DFT results

compound	symmetry	system	functional	remark	result
NbCo2NiSi5	P3m1	on the lattice of HfCo2NiSi5	DFT-r2SCAN	-	mean distance to the nearest neighbour 2.336 Å; mean distance from the Nb site to its 10 nearest neighbours 2.648 Å
Zr2V2SSe7	P3m1	-	rev-vdW-DF2	-	density of states within about 0.4 eV of the Fermi level 0.490 states/eV per atom; spin polarisation near the Fermi level -12.96 %; largest spin moment on one atom 0.975 μB
BaSr2Mg3O6	C2	applied [100]–[010] shear of +1.5%	DFT-HSE06	-	calculated smallest direct gap 4.803 eV; hole mass (harmonic mean over directions) 2.764 m_e; energy relative to the unstrained cell 0.473 meV/atom; shear stress 0.639 GPa
Co2C	Pnnm	uniaxial [001] strain of -0.8%	PBEsol+DMFT	-	largest lasting moment of a d shell in the paramagnet 0.213 μB; largest instantaneous moment of a d shell 1.451 μB; mass enhancement of the quasiparticles 1.521
ZrCo6P4	P-6m2	-	PBEsol+DMFT	-	largest lasting moment of a d shell in the paramagnet 0.181 μB; largest instantaneous moment of a d shell 1.378 μB; mass enhancement of the quasiparticles 1.377
SrMoWS6	C2/c	-	DFT-HSE06	-	density 4.373 g/cm³; mean distance to the nearest neighbour 2.384 Å; lattice constant a 5.938 Å; lattice constant b 10.64 Å; lattice constant c 13.57 Å; β of the conventional cell 97.45 °
Ag2SnBiTe4	Imma	Imma ordering, 62% unlike pairs	r2SCAN-L	doubtful: it includes the strain energy of another functional's geometry	formation energy -0.13 eV per atom
HfZr7C4O	R3m	-	DFT-HSE06	-	calculated band gap 0.00 eV
Hf2W	C2/m	-	PET-OMat-S (machine-learned potential)	-	formation energy 0.07 eV per atom
Ga4B3N7	R3m	-	DFT-PBEsol	-	shear modulus (Hill average) 106.8 GPa; Young's modulus (Hill average) 278.1 GPa; elastic constant C11 339.1 GPa; elastic constant C12 198.6 GPa; elastic constant C13 111.4 GPa
K3NiO2	P42/mnm	-	WC	-	net magnetic moment 0.17 μB per atom
Cs2Ag2ZrSe4	C222	-	SevenNet-0+D3(BJ) (machine-learned potential)	-	bulk modulus 23 GPa
IrPtRh4Ni2Al8	Imm2	-1.5% uniaxial strain along [001]	DFT-r2SCAN	-	longest distance from Ir to its first shell of neighbours 2.971 Å; mean transverse strain 0.452 %
CsNa2Bi	Pmmn	-	PET-MAD-S 1.6 (machine-learned potential)	without LO-TO splitting	highest zone-center phonon frequency 174 cm⁻¹
NbSe	P63/mmc	using the NbS cell parameters	DFT-PBEsol	-	density of states within about 0.2 eV of the Fermi level 0.605 states/eV per atom; mean Fermi velocity 5.585 10⁵ m/s; shear modulus (Hill average) 122.9 GPa; Young's modulus (Hill average) 323.6 GPa; elastic constant C11 350.1 GPa; elastic constant C12 227.0 GPa
AgIn2Sb	P4/mmm	-	DFT-PBEsol	-	density of states within about 0.2 eV of the Fermi level 0.420 states/eV per atom; mean Fermi velocity 10.76 10⁵ m/s